Computed values

With PET-OMAD-S (machine-learned potential), we obtain for stannite BeCu₂SnSe₄ a heat of formation of -0.38 eV atom⁻¹.
Calculations on CaFe₂SiP in I4mm with RPA@r2SCAN yield a heat of formation of -0.56 eV atom⁻¹.
Calculations on BaRh₂Ga in R3̄m with r2SCAN yield a heat of formation of -0.51 eV atom⁻¹.
Calculations on ZnPbAsSb in Cc with PBEsol yield a heat of formation of 0.06 eV atom⁻¹.
Experimentally, CoSi2 (Fm-3m) has a formation enthalpy of -24.6 kcal/mol (298 K). With LDA, we obtain for fluorite-type CoSi₂ a heat of formation of -0.51 eV atom⁻¹.
Calculations on V₂Pt₃Zn in P4/mmm with PBEsol yield a heat of formation of -0.59 eV atom⁻¹.
With rSCAN, we obtain for LiAg in Fd3̄m (remark: doubtful: it includes the strain energy of another functional's geometry) a heat of formation of -0.12 eV atom⁻¹.
Calculations on Ti₃W in Amm2 with PBEsol yield a heat of formation of 0.03 eV atom⁻¹.
With PBEsol, we obtain for NiAs2 in C2/c a heat of formation of -0.16 eV atom⁻¹.
With r2SCAN, we obtain for ZrCu₂Ni₂Ga in Imm2 a heat of formation of -0.30 eV atom⁻¹.
With r2SCAN, we obtain for In₂BiSbS₆ in Pmn2₁ a heat of formation of -0.59 eV atom⁻¹.
With r2SCAN, we obtain for SrCaAsBr in R3m a heat of formation of -1.87 eV atom⁻¹.
With revTPSS, we obtain for RbAuO₂ in Cmcm (remark: doubtful: it includes the strain energy of another functional's geometry) a heat of formation of -0.75 eV atom⁻¹.
Calculations on NaIrS2 in R-3m with MACE-MPA-0 (machine-learned potential) yield a heat of formation of -0.51 eV atom⁻¹.
With optPBE-vdW, we obtain for Ge₇S₃Se₄ in R3m (remark: doubtful: it includes the strain energy of another functional's geometry) a heat of formation of -0.26 eV atom⁻¹.
Calculations on NbWSSe3 in P3m1 with LDA (remark: doubtful: it includes the strain energy of another functional's geometry) yield a heat of formation of -0.83 eV atom⁻¹.